Relaxed structures from a DFT study of interstitial Mn in HfZrO4 (P-1)

They can include metastable forms and reference structures, such as a clean host or a free molecule. Learned potentials proposed many of the starting structures, and made any amorphous part.

A periodic cell (Hf12MnO48Zr12, charge +3, atomic moments summing to 3.8 μB), relaxed in r2SCAN with forces of up to 0.34 eV/Å left:
73
Lattice="-6.0065 5.1987 -5.2178 -6.0416 -5.2094 -5.2139 -3.3502 0.0228 10.493" pbc="T T T"
O -8.553 -0.867 -7.043
Zr -10.318 0.11 -6.698
Hf -7.427 -2.393 -6.354
O -9.011 1.772 -6.148
Hf -7.027 2.844 -6.082
O -10.915 -1.313 -5.291
O -6.364 -3.968 -5.176
O -11.318 1.265 -5.113
O -6.18 1.276 -5.062
O -8.097 -1.772 -4.421
O -8.047 3.449 -4.41
Hf -9.827 -2.833 -4.101
Hf -9.821 2.421 -4.114
Zr -12.024 -0.224 -3.673
Zr -6.95 -0.223 -3.685
O -8.648 0.883 -3.46
O -10.437 -1.358 -2.701
O -5.313 -1.4 -2.745
O -5.284 3.829 -2.669
O -5.842 -3.872 -2.526
O -5.779 1.33 -2.469
O -10.94 1.372 -2.475
O -2.48 -1.051 -1.841
O -7.611 -0.861 -1.783
O -7.61 4.318 -1.757
O -12.716 -0.828 -1.734
Zr -14.442 0.247 -1.504
Zr -9.358 0.221 -1.499
Zr -4.263 0.212 -1.494
Hf -6.462 -2.393 -1.071
Hf -6.457 2.784 -1.046
O -8.164 -3.459 -0.786
O -8.184 1.746 -0.775
O -3.054 1.702 -0.825
O -9.991 -1.268 -0.088
O -4.861 -1.288 -0.108
O -10.504 1.284 0.15
O -5.365 1.26 0.138
O -7.173 -1.736 0.835
O -12.285 -1.744 0.883
O -7.182 3.456 0.852
Hf -8.891 -2.787 1.099
Hf -8.896 2.414 1.114
Zr -11.082 -0.255 1.525
Zr -6.014 -0.204 1.552
Zr -0.895 -0.214 1.582
O -7.744 -4.312 1.818
O -7.791 0.862 1.845
O -2.622 0.861 1.816
O -12.886 0.968 1.839
O -4.431 -1.358 2.52
O -9.563 -1.323 2.528
Mn -12.219 2.514 2.617
O -9.484 3.894 2.596
O -10.073 -3.827 2.733
O -4.927 1.361 2.75
O -10.15 1.462 2.776
O -6.71 -0.841 3.535
Zr -8.419 0.231 3.744
Zr -3.333 0.232 3.729
Hf -5.535 2.832 4.148
Hf -5.548 -2.413 4.158
O -7.329 -3.392 4.453
O -7.288 1.799 4.461
O -9.182 -1.257 5.122
O -4.037 -1.263 5.173
O -4.439 1.312 5.343
O -8.972 4.004 5.265
Hf -8.311 -2.79 6.196
O -6.324 -1.813 6.192
Hf -7.924 2.389 6.425
Zr -5.022 -0.11 6.764
O -6.803 0.839 7.079

A periodic cell (Hf12MnO48Zr12, charge +1, atomic moments summing to 3.8 μB), relaxed in r2SCAN with forces of up to 0.11 eV/Å left:
73
Lattice="-6.0065 5.1987 -5.2178 -6.0416 -5.2094 -5.2139 -3.3502 0.0228 10.493" pbc="T T T"
O -8.543 -0.868 -7.017
Zr -10.302 0.147 -6.71
Hf -7.403 -2.391 -6.331
Hf -7.172 2.808 -6.153
O -9.026 1.709 -5.999
O -10.929 -1.293 -5.29
O -6.356 -3.962 -5.157
O -11.37 1.269 -5.097
O -6.206 1.269 -5.068
O -8.101 -1.757 -4.395
O -8.054 3.434 -4.355
Hf -9.828 -2.819 -4.099
Hf -9.816 2.387 -4.103
Zr -12.047 -0.221 -3.666
Zr -6.932 -0.219 -3.675
O -8.648 0.872 -3.401
O -10.457 -1.354 -2.692
O -5.328 -1.357 -2.726
O -5.298 3.834 -2.677
O -5.851 -3.857 -2.503
O -10.956 1.365 -2.465
O -5.811 1.356 -2.468
O -7.629 -0.863 -1.763
O -12.752 -0.851 -1.738
O -2.465 -0.847 -1.732
O -7.605 4.338 -1.747
Zr -14.492 0.229 -1.485
Zr -9.37 0.226 -1.481
Zr -4.242 0.234 -1.485
Hf -6.466 -2.388 -1.069
Hf -6.462 2.8 -1.046
O -8.186 -3.448 -0.789
O -8.188 1.75 -0.768
O -3.076 1.774 -0.81
O -10.016 -1.265 -0.08
O -4.872 -1.288 -0.097
O -5.367 1.274 0.145
O -10.513 1.297 0.161
O -7.196 -1.74 0.834
O -12.304 -1.771 0.876
O -7.196 3.456 0.856
Hf -8.92 -2.792 1.112
Hf -8.916 2.399 1.133
Zr -11.139 -0.23 1.548
Zr -6.015 -0.215 1.546
Zr -0.886 -0.216 1.554
O -7.777 -4.329 1.814
O -12.926 0.841 1.787
O -7.758 0.872 1.828
O -2.628 0.864 1.807
O -4.428 -1.354 2.53
O -9.572 -1.348 2.534
O -9.529 3.867 2.572
O -10.084 -3.826 2.745
Mn -12.343 2.596 2.657
O -10.065 1.368 2.788
O -4.926 1.363 2.757
O -6.735 -0.859 3.466
Zr -8.454 0.229 3.74
Zr -3.335 0.231 3.733
Hf -5.568 -2.376 4.166
Hf -5.555 2.828 4.164
O -7.33 -3.418 4.421
O -7.285 1.768 4.458
O -9.177 -1.258 5.134
O -4.011 -1.26 5.163
O -9.024 3.976 5.227
O -4.454 1.302 5.355
O -6.354 -1.696 6.062
Hf -8.207 -2.794 6.227
Hf -7.979 2.4 6.398
Zr -5.079 -0.137 6.777
O -6.84 0.876 7.081

A periodic cell (Hf12MnO48Zr12, charge -1, atomic moments summing to 2 μB), relaxed in r2SCAN with forces of up to 0.18 eV/Å left:
73
Lattice="-6.0065 5.1987 -5.2178 -6.0416 -5.2094 -5.2139 -3.3502 0.0228 10.493" pbc="T T T"
O -8.517 -0.883 -7.008
Zr -10.259 0.184 -6.729
Hf -7.375 2.819 -6.36
Hf -7.348 -2.388 -6.289
O -9.142 1.786 -6.087
O -10.916 -1.282 -5.316
O -6.466 1.373 -5.203
O -6.299 -3.966 -5.114
O -11.4 1.274 -5.089
O -8.079 -1.744 -4.412
O -8.141 3.494 -4.44
Hf -9.801 -2.798 -4.108
Hf -9.822 2.389 -4.136
Zr -12.055 -0.218 -3.683
Zr -6.841 -0.174 -3.715
O -8.647 0.915 -3.42
O -5.26 -1.402 -2.724
O -10.451 -1.348 -2.71
O -5.351 3.818 -2.723
O -5.853 -3.877 -2.481
O -10.96 1.368 -2.481
O -5.821 1.351 -2.443
O -7.606 -0.871 -1.783
O -12.728 -0.812 -1.753
O -2.487 -0.795 -1.787
O -7.642 4.316 -1.78
Zr -14.5 0.21 -1.474
Zr -9.344 0.224 -1.521
Zr -4.224 0.253 -1.469
Hf -6.461 -2.385 -1.073
Hf -6.452 2.823 -1.067
O -8.175 -3.456 -0.789
O -8.167 1.742 -0.788
O -3.03 1.762 -0.791
O -10.005 -1.274 -0.092
O -4.911 -1.247 -0.099
O -10.496 1.26 0.102
O -5.345 1.298 0.153
O -12.352 -1.75 0.83
O -7.203 -1.74 0.842
O -7.203 3.472 0.83
Hf -8.931 -2.801 1.114
Hf -8.942 2.385 1.099
Zr -0.909 -0.253 1.514
Zr -11.16 -0.248 1.53
Zr -6.029 -0.201 1.558
O -7.777 -4.329 1.808
O -12.928 0.758 1.823
O -7.753 0.89 1.795
O -2.625 0.885 1.814
O -9.579 -1.35 2.528
O -4.449 -1.347 2.512
O -9.488 3.838 2.552
O -10.131 1.395 2.687
O -10.038 -3.818 2.785
O -4.931 1.368 2.757
O -6.744 -0.857 3.511
Zr -3.349 0.237 3.731
Zr -8.535 0.272 3.708
Hf -5.569 -2.399 4.16
Hf -5.572 2.836 4.167
O -7.338 1.879 4.351
O -7.31 -3.449 4.453
O -3.995 -1.276 5.114
O -9.148 3.957 5.148
O -9.081 -1.302 5.163
O -4.443 1.305 5.352
Mn -7.558 -0.341 6.029
O -6.239 -1.894 6.185
Hf -8.108 2.356 6.268
Hf -8.058 -2.939 6.371
Zr -5.047 -0.188 6.807
O -6.747 1.034 7.097

A periodic cell (Hf12MnO48Zr12, charge -3), relaxed in r2SCAN with forces of up to 0.18 eV/Å left:
73
Lattice="-6.0065 5.1987 -5.2178 -6.0416 -5.2094 -5.2139 -3.3502 0.0228 10.493" pbc="T T T"
O -8.518 -0.892 -6.982
Zr -10.262 0.169 -6.714
Hf -7.359 2.801 -6.36
Hf -7.354 -2.399 -6.253
O -9.149 1.778 -6.079
O -10.914 -1.28 -5.294
O -6.477 1.357 -5.193
O -6.317 -3.984 -5.096
O -11.409 1.263 -5.074
O -8.08 -1.746 -4.387
O -8.132 3.456 -4.406
Hf -9.799 -2.835 -4.126
Hf -9.835 2.4 -4.128
Zr -12.055 -0.222 -3.662
Zr -6.828 -0.158 -3.681
Zr -6.921 4.914 -3.684
O -8.681 0.905 -3.407
O -5.301 -1.493 -2.688
O -10.455 -1.359 -2.693
O -5.342 3.816 -2.708
O -5.866 -3.929 -2.462
O -10.974 1.383 -2.456
O -5.947 1.405 -2.434
O -7.627 -0.871 -1.764
O -7.653 4.306 -1.761
O -12.718 -0.776 -1.743
O -2.426 -0.792 -1.712
Zr -4.226 0.208 -1.633
Zr -14.538 0.192 -1.483
Zr -9.35 0.241 -1.503
Hf -6.476 -2.396 -1.058
Hf -6.447 2.815 -1.044
O -8.178 -3.482 -0.778
O -8.186 1.747 -0.759
O -3.02 1.77 -0.758
O -9.988 -1.259 -0.073
O -4.925 -1.282 -0.075
O -10.504 1.254 0.137
O -5.374 1.311 0.145
O -12.341 -1.723 0.817
O -7.238 -1.74 0.804
O -7.21 3.48 0.862
Hf -8.951 -2.811 1.136
Hf -8.94 2.372 1.146
Zr -6.024 -0.216 1.515
Zr -11.132 -0.254 1.571
O -7.776 -4.323 1.815
O -7.736 0.884 1.81
O -2.624 0.871 1.836
O -12.916 0.748 1.852
O -4.43 -1.339 2.518
O -9.573 -1.357 2.57
O -9.494 3.827 2.552
O -10.091 1.359 2.723
O -10.04 -3.817 2.795
O -4.944 1.351 2.758
O -6.777 -0.977 3.351
Zr -3.373 0.223 3.749
Zr -8.386 0.245 3.838
Hf -5.602 -2.388 4.196
Hf -5.56 2.856 4.169
O -7.372 1.989 4.271
O -7.332 -3.485 4.466
O -4.012 -1.291 5.124
O -9.029 -1.309 5.237
O -9.154 3.95 5.161
O -4.445 1.345 5.34
O -6.291 -1.942 6.179
Hf -8.105 2.306 6.242
Hf -8.077 -2.973 6.387
Mn -7.6 -0.367 6.367
Zr -5.2 -0.181 6.772
O -6.714 1.176 7.181

A periodic cell (Hf12MnO48Zr12, charge +5, atomic moments summing to 2 μB), relaxed in r2SCAN with forces of up to 0.11 eV/Å left:
73
Lattice="-6.0065 5.1987 -5.2178 -6.0416 -5.2094 -5.2139 -3.3502 0.0228 10.493" pbc="T T T"
O -8.563 -0.848 -7.033
Zr -10.337 0.095 -6.682
Hf -7.445 -2.39 -6.349
O -9.069 1.798 -6.16
Hf -7.045 2.888 -6.028
O -10.923 -1.317 -5.276
O -6.378 -3.969 -5.174
O -11.331 1.268 -5.103
O -6.208 1.273 -5.108
O -8.108 -1.776 -4.403
O -8.068 3.465 -4.385
Hf -4.98 -2.818 -4.288
Hf -9.845 -2.826 -4.097
Hf -9.847 2.429 -4.096
Zr -12.019 -0.219 -3.665
Zr -6.952 -0.217 -3.682
O -8.646 0.879 -3.471
O -10.437 -1.355 -2.691
O -5.264 -1.441 -2.71
O -5.301 3.817 -2.649
O -5.864 -3.887 -2.516
O -5.783 1.307 -2.483
O -10.934 1.371 -2.489
O -2.476 -1.093 -1.853
O -7.602 -0.875 -1.772
O -12.712 -0.813 -1.725
O -7.641 4.314 -1.73
Zr -14.449 0.243 -1.505
Zr -9.372 0.199 -1.503
Zr -4.269 0.198 -1.492
Hf -6.44 -2.408 -1.059
Hf -6.444 2.773 -1.054
O -8.162 -3.469 -0.772
O -8.182 1.748 -0.788
O -3.07 1.701 -0.823
O -9.999 -1.284 -0.083
O -4.877 -1.279 -0.079
O -10.504 1.261 0.107
O -5.396 1.26 0.135
O -7.199 -1.714 0.848
O -7.191 3.463 0.844
O -12.299 -1.747 0.895
Hf -8.919 -2.765 1.111
Hf -8.917 2.468 1.077
Zr -11.106 -0.267 1.504
Zr -6.034 -0.183 1.55
Zr -0.898 -0.189 1.611
O -7.733 -4.283 1.815
O -2.638 0.872 1.835
O -7.924 0.879 1.893
O -12.908 0.989 1.853
O -9.586 -1.277 2.547
O -4.466 -1.345 2.523
Mn -12.155 2.461 2.621
O -9.444 3.919 2.606
O -10.078 -3.807 2.727
O -4.963 1.365 2.738
O -10.496 1.659 2.662
O -6.689 -0.824 3.583
Zr -3.375 0.229 3.727
Zr -8.363 0.176 3.797
Hf -5.548 2.827 4.145
Hf -5.542 -2.45 4.158
O -7.341 -3.374 4.45
O -7.295 1.804 4.474
O -9.191 -1.264 5.15
O -4.056 -1.268 5.172
O -4.447 1.309 5.336
O -8.975 4.018 5.298
O -6.298 -1.861 6.236
Hf -7.93 2.38 6.432
Zr -5.018 -0.102 6.773
O -6.811 0.815 7.074

A periodic cell (Hf12MnO48Zr12, charge +5, atomic moments summing to 3.7 μB), relaxed in r2SCAN with forces of up to 0.43 eV/Å left:
73
Lattice="-6.0065 5.1987 -5.2178 -6.0416 -5.2094 -5.2139 -3.3502 0.0228 10.493" pbc="T T T"
O -8.565 -0.851 -7.037
Zr -10.333 0.094 -6.679
Hf -7.447 -2.389 -6.347
O -9.069 1.808 -6.159
Hf -7.045 2.89 -6.022
O -10.928 -1.318 -5.276
O -6.382 -3.971 -5.173
O -11.328 1.27 -5.102
O -6.204 1.275 -5.109
O -8.114 -1.766 -4.408
O -8.071 3.469 -4.385
Hf -4.979 -2.829 -4.291
Hf -9.845 -2.83 -4.099
Hf -9.845 2.429 -4.095
Zr -12.019 -0.219 -3.667
Zr -6.952 -0.216 -3.686
O -8.642 0.881 -3.47
O -10.439 -1.359 -2.691
O -5.251 -1.448 -2.711
O -5.303 3.817 -2.652
O -5.861 -3.891 -2.512
O -5.784 1.304 -2.483
O -10.933 1.366 -2.485
O -2.476 -1.088 -1.854
O -7.599 -0.881 -1.779
O -12.725 -0.827 -1.74
O -7.643 4.308 -1.733
Zr -14.455 0.246 -1.501
Zr -9.37 0.2 -1.504
Zr -4.267 0.202 -1.49
Hf -6.435 -2.408 -1.054
Hf -6.443 2.773 -1.055
O -8.158 -3.471 -0.767
O -8.178 1.74 -0.784
O -3.066 1.696 -0.817
O -10 -1.281 -0.085
O -4.877 -1.275 -0.077
O -10.501 1.263 0.113
O -5.394 1.261 0.137
O -7.203 -1.709 0.845
O -7.201 3.472 0.834
O -12.305 -1.74 0.883
Hf -8.923 -2.762 1.113
Hf -8.922 2.465 1.076
Zr -11.114 -0.266 1.505
Zr -6.029 -0.185 1.552
Zr -0.895 -0.194 1.604
O -7.734 -4.282 1.812
O -2.63 0.879 1.843
O -7.917 0.887 1.898
O -12.912 0.988 1.856
O -9.586 -1.269 2.549
O -4.465 -1.348 2.523
Mn -12.164 2.474 2.622
O -9.458 3.918 2.605
O -10.073 -3.804 2.73
O -4.96 1.362 2.741
O -10.503 1.66 2.665
O -6.695 -0.836 3.576
Zr -3.372 0.23 3.73
Zr -8.361 0.169 3.801
Hf -5.547 2.83 4.147
Hf -5.541 -2.45 4.159
O -7.334 -3.389 4.457
O -7.288 1.791 4.475
O -9.191 -1.269 5.151
O -4.056 -1.267 5.172
O -4.444 1.314 5.338
O -8.973 4.019 5.293
O -6.296 -1.856 6.233
Hf -7.93 2.382 6.429
Zr -5.021 -0.097 6.768
O -6.809 0.824 7.079

A periodic cell (Hf12MnO48Zr12, charge -2, atomic moments summing to 1.1 μB), relaxed in r2SCAN with forces of up to 0.18 eV/Å left:
73
Lattice="-6.0065 5.1987 -5.2178 -6.0416 -5.2094 -5.2139 -3.3502 0.0228 10.493" pbc="T T T"
O -8.52 -0.888 -6.99
Zr -10.266 0.174 -6.718
Hf -7.368 -2.403 -6.259
Hf -7.369 2.802 -6.349
O -9.147 1.78 -6.078
O -10.921 -1.284 -5.3
O -6.473 1.353 -5.192
O -6.307 -3.98 -5.099
O -11.407 1.26 -5.076
O -8.09 -1.75 -4.392
O -8.134 3.467 -4.418
Hf -9.808 -2.834 -4.125
Hf -9.834 2.397 -4.131
Zr -12.055 -0.227 -3.668
Zr -6.857 -0.175 -3.677
O -8.675 0.905 -3.406
O -5.317 -1.478 -2.689
O -10.456 -1.36 -2.697
O -5.34 3.817 -2.713
O -5.865 -3.917 -2.462
O -10.975 1.369 -2.466
O -5.911 1.394 -2.448
O -7.628 -0.874 -1.751
O -2.456 -0.808 -1.767
O -7.648 4.306 -1.764
O -12.725 -0.798 -1.743
Zr -4.25 0.215 -1.592
Zr -14.513 0.201 -1.468
Zr -9.355 0.229 -1.505
Hf -6.45 2.812 -1.051
Hf -6.471 -2.396 -1.047
O -8.184 -3.472 -0.768
O -8.188 1.744 -0.768
O -3.032 1.763 -0.77
O -9.996 -1.272 -0.072
O -4.924 -1.278 -0.069
O -10.507 1.259 0.131
O -5.384 1.302 0.15
O -12.348 -1.729 0.824
O -7.22 -1.75 0.857
O -7.213 3.472 0.856
Hf -8.944 -2.809 1.137
Hf -8.937 2.369 1.128
Zr -0.911 -0.275 1.531
Zr -6.025 -0.205 1.543
Zr -11.147 -0.254 1.561
O -7.78 -4.332 1.819
O -12.91 0.772 1.847
O -7.753 0.875 1.817
O -2.623 0.872 1.832
O -4.441 -1.351 2.523
O -9.573 -1.357 2.565
O -9.489 3.828 2.56
O -10.102 1.37 2.719
O -10.037 -3.824 2.798
O -4.934 1.357 2.759
O -6.728 -0.869 3.494
Zr -3.356 0.227 3.741
Zr -8.476 0.261 3.8
Hf -5.579 -2.402 4.172
Hf -5.561 2.85 4.168
O -7.348 1.93 4.313
O -7.32 -3.462 4.461
O -4.009 -1.28 5.125
O -9.066 -1.306 5.212
O -9.15 3.945 5.158
O -4.459 1.31 5.349
O -6.272 -1.878 6.162
Mn -7.622 -0.375 6.291
Hf -8.097 2.321 6.255
Hf -8.076 -2.952 6.384
Zr -5.084 -0.188 6.807
O -6.697 1.109 7.138

A periodic cell (Hf12MnO48Zr12, atomic moments summing to 1 μB), relaxed in r2SCAN with forces of up to 0.14 eV/Å left:
73
Lattice="-6.0065 5.1987 -5.2178 -6.0416 -5.2094 -5.2139 -3.3502 0.0228 10.493" pbc="T T T"
O -8.532 -0.871 -7.018
Zr -10.283 0.225 -6.754
Hf -7.385 -2.401 -6.324
Hf -7.163 2.824 -6.171
O -8.941 1.704 -6.067
O -10.924 -1.268 -5.299
O -6.351 -3.945 -5.134
O -11.35 1.302 -5.111
O -6.198 1.285 -5.063
O -8.126 -1.753 -4.412
O -8.076 3.476 -4.391
Hf -9.841 -2.82 -4.112
Hf -4.836 -2.765 -4.144
Hf -9.816 2.422 -4.127
Zr -12.033 -0.21 -3.668
Zr -6.975 -0.2 -3.703
O -8.677 0.908 -3.41
O -10.453 -1.354 -2.697
O -5.475 -1.291 -2.731
O -5.306 3.841 -2.673
O -5.931 -3.858 -2.498
O -10.97 1.377 -2.467
O -5.813 1.368 -2.465
O -2.522 -0.99 -1.817
O -7.693 -0.862 -1.764
O -7.63 4.327 -1.753
O -12.717 -0.829 -1.717
Zr -9.385 0.242 -1.474
Zr -4.257 0.208 -1.522
Zr -14.472 0.25 -1.447
Hf -6.489 -2.371 -1.077
Hf -6.452 2.822 -1.048
O -8.189 -3.459 -0.778
O -8.178 1.749 -0.762
O -3.061 1.722 -0.819
O -10.014 -1.266 -0.072
O -4.883 -1.278 -0.112
O -5.369 1.277 0.138
O -10.511 1.295 0.163
O -7.204 -1.733 0.835
O -12.291 -1.79 0.893
O -7.189 3.47 0.859
Hf -8.934 -2.816 1.121
Hf -8.913 2.407 1.139
Zr -6.024 -0.209 1.543
Zr -11.123 -0.232 1.566
Zr -0.88 -0.199 1.553
O -7.753 -4.308 1.831
O -12.937 0.804 1.757
O -7.753 0.87 1.83
O -2.644 0.874 1.816
O -9.549 -1.366 2.548
O -4.433 -1.353 2.515
Mn -12.176 2.433 2.556
O -9.426 3.89 2.606
O -10.084 -3.844 2.759
O -10.035 1.375 2.784
O -4.938 1.368 2.757
O -6.717 -0.841 3.49
Zr -3.35 0.231 3.736
Zr -8.45 0.233 3.758
Hf -5.591 -2.393 4.168
Hf -5.551 2.827 4.177
O -7.337 -3.394 4.446
O -7.284 1.78 4.462
O -9.187 -1.243 5.143
O -4.017 -1.287 5.175
O -9.011 3.992 5.248
O -4.45 1.275 5.361
O -6.378 -1.751 6.089
Hf -7.972 2.4 6.411
Zr -5.073 -0.231 6.823
O -6.847 0.841 7.074

A periodic cell (Hf12MnO48Zr12, atomic moments summing to 3 μB), relaxed in r2SCAN with forces of up to 0.15 eV/Å left:
73
Lattice="-6.0065 5.1987 -5.2178 -6.0416 -5.2094 -5.2139 -3.3502 0.0228 10.493" pbc="T T T"
O -8.533 -0.87 -7.033
Zr -10.276 0.224 -6.761
Hf -7.389 -2.393 -6.327
Hf -7.186 2.817 -6.127
O -8.946 1.693 -5.966
O -10.928 -1.267 -5.29
O -6.351 -3.951 -5.153
O -11.366 1.301 -5.106
O -6.197 1.273 -5.057
O -8.112 -1.748 -4.402
O -8.069 3.468 -4.35
Hf -9.834 -2.809 -4.106
Hf -9.81 2.393 -4.112
Zr -12.033 -0.216 -3.673
Zr -6.94 -0.218 -3.679
O -8.646 0.891 -3.382
O -10.449 -1.351 -2.691
O -5.369 -1.334 -2.722
O -5.311 3.821 -2.667
O -5.921 -3.855 -2.513
O -10.955 1.374 -2.469
O -5.817 1.354 -2.459
O -7.647 -0.864 -1.76
O -2.488 -0.903 -1.763
O -12.727 -0.837 -1.725
O -7.623 4.334 -1.743
Zr -14.48 0.237 -1.466
Zr -9.371 0.236 -1.474
Zr -4.24 0.224 -1.496
Hf -6.466 -2.385 -1.072
Hf -6.45 2.822 -1.041
O -8.184 -3.453 -0.783
O -8.184 1.751 -0.759
O -3.069 1.763 -0.81
O -10.014 -1.269 -0.078
O -4.874 -1.279 -0.097
O -5.369 1.281 0.144
O -10.526 1.299 0.159
O -7.204 -1.731 0.832
O -12.29 -1.81 0.88
O -7.198 3.468 0.862
Hf -8.928 -2.813 1.114
Hf -8.925 2.414 1.133
Zr -11.136 -0.252 1.542
Zr -6.028 -0.208 1.541
Zr -0.873 -0.2 1.564
O -12.974 0.751 1.71
O -7.76 -4.319 1.822
O -7.779 0.878 1.834
O -2.64 0.874 1.81
O -9.557 -1.36 2.537
O -4.443 -1.345 2.527
Mn -12.168 2.448 2.548
O -9.466 3.875 2.607
O -10.079 -3.831 2.753
O -10.111 1.371 2.778
O -4.941 1.367 2.753
O -6.746 -0.847 3.461
Zr -8.468 0.234 3.746
Zr -3.343 0.236 3.733
Hf -5.585 -2.368 4.16
Hf -5.556 2.819 4.167
O -7.329 -3.402 4.426
O -7.292 1.772 4.454
O -9.18 -1.25 5.14
O -4.01 -1.28 5.168
O -9.021 3.989 5.248
O -4.449 1.284 5.353
O -6.4 -1.664 6.034
Hf -8.18 -2.789 6.287
Hf -7.98 2.399 6.411
Zr -5.088 -0.195 6.805
O -6.846 0.869 7.092

A periodic cell (Hf12MnO48Zr12, charge +4, atomic moments summing to 2.9 μB), relaxed in r2SCAN with forces of up to 0.42 eV/Å left:
73
Lattice="-6.0065 5.1987 -5.2178 -6.0416 -5.2094 -5.2139 -3.3502 0.0228 10.493" pbc="T T T"
O -8.553 -0.841 -7.04
Zr -10.332 0.093 -6.686
Hf -7.437 -2.386 -6.354
O -9.071 1.808 -6.166
Hf -7.028 2.889 -6.035
O -10.916 -1.319 -5.286
O -6.37 -3.976 -5.185
O -11.322 1.267 -5.105
O -6.193 1.271 -5.12
O -8.094 -1.78 -4.423
O -8.06 3.46 -4.408
Hf -9.827 -2.835 -4.105
Hf -9.835 2.426 -4.103
Zr -12.02 -0.226 -3.668
Zr -6.953 -0.224 -3.693
O -8.632 0.876 -3.489
O -5.206 -1.468 -2.712
O -10.422 -1.363 -2.699
O -5.284 3.813 -2.661
O -5.859 -3.895 -2.521
O -5.769 1.304 -2.494
O -10.91 1.362 -2.485
O -2.461 -1.083 -1.857
O -7.563 -0.865 -1.801
O -7.621 4.308 -1.756
O -12.702 -0.826 -1.733
Zr -14.431 0.249 -1.511
Zr -9.338 0.197 -1.508
Zr -4.262 0.2 -1.495
Hf -6.448 -2.411 -1.056
Hf -6.448 2.777 -1.06
O -8.161 -3.456 -0.775
O -8.17 1.737 -0.785
O -3.06 1.7 -0.837
O -9.985 -1.279 -0.088
O -4.866 -1.277 -0.083
O -10.487 1.259 0.11
O -5.38 1.256 0.131
O -7.184 -1.708 0.844
O -7.176 3.457 0.836
O -12.287 -1.743 0.889
Hf -8.89 -2.777 1.102
Hf -8.891 2.458 1.066
Zr -11.095 -0.265 1.504
Zr -6.019 -0.191 1.546
Zr -0.896 -0.204 1.601
O -7.724 -4.293 1.826
O -2.63 0.86 1.818
O -7.915 0.876 1.907
O -12.904 0.988 1.852
O -4.455 -1.352 2.517
O -9.576 -1.278 2.548
Mn -12.172 2.483 2.622
O -9.44 3.911 2.604
O -10.063 -3.807 2.726
O -4.945 1.361 2.741
O -10.506 1.668 2.657
O -6.676 -0.84 3.577
Zr -3.332 0.24 3.725
Zr -8.336 0.171 3.799
Hf -5.527 2.829 4.144
Hf -5.518 -2.452 4.156
O -7.312 -3.39 4.465
O -7.27 1.792 4.479
O -9.174 -1.27 5.147
O -4.034 -1.267 5.167
O -4.433 1.31 5.34
O -8.959 4.013 5.288
Hf -8.321 -2.815 6.191
O -6.277 -1.855 6.224
Hf -7.915 2.376 6.423
Zr -5.001 -0.102 6.764
O -6.795 0.814 7.071

A periodic cell (Hf12MnO48Zr12, charge +3, atomic moments summing to 3.8 μB), relaxed in r2SCAN with forces of up to 0.23 eV/Å left:
73
Lattice="-6.0065 5.1987 -5.2178 -6.0416 -5.2094 -5.2139 -3.3502 0.0228 10.493" pbc="T T T"
O -8.485 -0.872 -7.004
Zr -10.273 0.188 -6.712
Hf -7.381 2.814 -6.275
Hf -7.373 -2.395 -6.223
O -9.07 1.728 -6.054
O -10.921 -1.262 -5.302
O -6.284 -3.908 -5.134
O -11.381 1.269 -5.09
O -6.22 1.31 -5.076
O -8.113 -1.722 -4.369
O -8.081 3.454 -4.401
Hf -9.833 -2.811 -4.102
Hf -4.766 -2.724 -4.101
Hf -9.815 2.397 -4.12
Zr -12.027 -0.175 -3.677
Zr -6.927 -0.182 -3.665
O -8.662 0.882 -3.393
O -10.502 -1.348 -2.656
O -5.331 -1.323 -2.689
O -5.285 3.871 -2.72
O -5.774 -3.832 -2.498
O -10.97 1.365 -2.464
O -5.824 1.39 -2.467
O -2.492 -0.845 -1.804
O -7.583 4.338 -1.762
O -7.624 -0.849 -1.742
O -12.77 -0.769 -1.624
Zr -9.347 0.216 -1.481
Zr -4.234 0.243 -1.486
Hf -6.448 -2.372 -1.057
Hf -6.448 2.813 -1.043
O -8.168 -3.457 -0.785
O -8.212 1.776 -0.755
O -3.05 1.762 -0.776
O -4.876 -1.265 -0.092
O -9.967 -1.296 -0.007
Mn -12.674 0.123 0.01
O -5.37 1.291 0.141
O -10.595 1.2 0.16
O -12.333 -1.546 0.822
O -7.169 -1.773 0.861
O -7.173 3.449 0.917
Hf -8.89 -2.82 1.088
Hf -8.875 2.411 1.117
Zr -6.014 -0.211 1.529
Zr -0.901 -0.206 1.527
O -12.844 0.86 1.724
O -7.819 -4.376 1.823
Zr -10.819 -0.234 1.81
O -7.786 0.836 1.842
O -2.606 0.89 1.814
O -4.415 -1.35 2.519
O -9.604 3.86 2.507
O -10.188 -3.787 2.712
O -9.421 -1.406 2.658
O -4.907 1.353 2.737
O -10 1.374 2.833
O -6.685 -0.839 3.502
Zr -8.789 -4.978 3.584
Zr -3.304 0.216 3.719
Zr -8.363 0.263 3.843
Hf -5.512 -2.337 4.139
Hf -5.458 2.759 4.162
O -7.308 -3.52 4.447
O -7.226 1.825 4.484
O -4.006 -1.292 5.137
O -9.113 3.988 5.143
O -9.125 -1.236 5.22
O -4.469 1.285 5.333
O -6.365 -1.737 6.042
Hf -8.065 2.429 6.38
Zr -5.217 -0.207 6.726
O -6.881 0.942 7.049
